r2SCAN+rVV10 gives the (101) surface of BaSrAg4Si2S8 in P222 (remark: perhaps lowered by a distortion) a specific surface energy of 0.7 J/m^2.

r2SCAN+rVV10 predicts that Ca2GaSbO6 in P21/c has a shear modulus of 92 GPa and an elastic modulus of 236 GPa.

r2SCAN gives Zr₃Ga in Pm-3n a cell volume per atom of 21 Å3/atom.

r2SCAN gives Ba₂Cu₂HfS₅ in C2/m a shear modulus of 34 GPa and an elastic modulus of 85 GPa.

r2SCAN+U, scaled to measurement gives Ba₂MgTeO₆ in Fm-3m a r²SCAN+U emission energy E_em of Mn²⁺ of 2.25 eV.

r2SCAN+U+rVV10 gives BiCuO₂ in C2/c a net magnetization of 0.0 Bohr magnetons per atom.

r2SCAN+rVV10 predicts that BeGa₂Te₄ in I-4 has a calculated energy gap of 1.2 eV.

r2SCAN predicts that NaZn₃GaSe₅ in P2₁2₁2₁ has a net magnetization of 0.0 Bohr magnetons per atom.

r2SCAN+rVV10 predicts that Ta4Nb3Te14 in C2/m has a cell volume per atom of 27 Å3/atom.

RPBE gives orthorhombic dinickel germanide (slab: large) (remark: −0.41 eV on another face) an adsorption energy of atomic hydrogen at the GGA-RPBE level of -0.04 eV.

r2SCAN predicts that NiPdIn₂ in Fm-3m has a shear modulus of 36 GPa and an elastic modulus of 98 GPa.

r2SCAN gives a (22-1)-oriented Pd₅Pb₃ surface in C2/c a specific surface energy of 0.9 J/m^2.